{"compound": "low-density a-InGaZnO4 (ρ = 5.24 g/cm³)", "system": "O atom (bonded to 1 In and 2 Ga; 3.66 Å from the defect) at an O vacancy holding one H (charge -1; as H on metal; the missing O was bonded to 2 In and 1 Zn; nearest metals In at 1.5 Å, In at 1.8 Å, Zn at 2.1 Å, Ga at 3.3 Å and Zn at 3.5 Å)", "method": "LAK on r²SCAN geometries", "remark": "such values missed their lab check; a learned potential made the glass; it may ionize in a larger cell; metals trap two of the electrons, and in HSE06 such forms are almost never as stable as charge +1", "quadrupole coupling C_Q of ¹⁷O [MHz]": 3.32}
{"compound": "amorphous ternary oxide containing indium and zinc in a mole ratio of 1 to 3", "system": "O atom (bonded to 1 In and 3 Zn; 3.10 Å from the defect) at interstitial H (charge +1; as a hydroxyl; nearest metals Zn at 2.3 Å, Zn at 2.4 Å, Zn at 2.5 Å, Zn at 2.8 Å and In at 3.3 Å)", "method": "r2SCAN meta-GGA", "remark": "such values missed their lab check; a learned potential made the glass; includes a lasting rearrangement of the glass", "quadrupole coupling C_Q of ¹⁷O [MHz]": 2.34, "field-gradient asymmetry η": 0.30}
{"compound": "amorphous ternary oxide containing indium and zinc in a mole ratio of 2 to 1", "system": "O atom (bonded to 4 In; 3.27 Å from the defect) at an O vacancy with one H 3.3 Å away (charge -1; as H on metal; the missing O was bonded to 3 In and 1 Zn; the metals nearest to the vacant site are In at 1.8 Å, In at 1.9 Å, In at 2.0 Å, In at 3.4 Å and In at 3.5 Å)", "method": "r2SCAN meta-GGA", "remark": "such values missed their lab check; a learned potential made the glass; metals trap two of the electrons, and in HSE06 such forms are almost never as stable as charge +1", "quadrupole coupling C_Q of ¹⁷O [MHz]": 3.10, "field-gradient asymmetry η": 0.48}
{"compound": "amorphous In-Ga oxide (In:Ga = 3:1)", "system": "O atom (bonded to 4 In; 3.34 Å from the defect) at interstitial H (charge +1; as a hydroxyl; nearest metals In at 2.5 Å, In at 2.7 Å, In at 2.9 Å, In at 3.2 Å and In at 3.3 Å)", "method": "LAK on r²SCAN geometries", "remark": "such values missed their lab check; a learned potential made the glass", "quadrupole coupling C_Q of ¹⁷O [MHz]": 3.12}